DFT results

Within HSE06, a Cr atom occupying a C lattice site in 4H-SiC (on the 2a site with 4 Si neighbours at a mean 1.89 Å) (remark: less sure for a partly filled d or f shell; a charge may not be stable; the host's gap may be too narrow; this method missed its lab check) is found to have a transition level ε(2+/3+) measured from the VBM of 0.26 eV and a transition level ε(2+/3+) measured down from the CBM of 2.88 eV.

Within RPA@PBEsol//r2SCAN+rVV10, BCl3 adsorbed on silanol-terminated α-cristobalite SiO2(101), 4.9 single (non-geminal) silanols per nm² (coverage 0.61 per nm², intact) (remark: not checked against measurements) is found to have an E_slab+ads − E_slab − E_ads,free of -0.52 eV.

antipolar orthorhombic (Pbca) Hf0.5Zr0.5O2 with Sc on 6.25% of the cation sites and compensating vacancies on 1.56% of the O sites (clamped to the polar phase's (111) plane at +1% biaxial strain, in its own lowest orientation, one quasi-random Hf15Zr15Sc2O63 cell) was studied in HSE06 on r2SCAN+rVV10 geometries (remark: not checked against measurements), where its calculated band gap E_g (counting any defect levels) equals 5.17 eV.

*SiI3 → *SiI2 + *I over Cu(111) was studied in r2SCAN+rVV10//rev-vdW-DF2 (remark: not checked against measurements), where its reaction energy for separately adsorbed reactants and products equals -0.58 eV.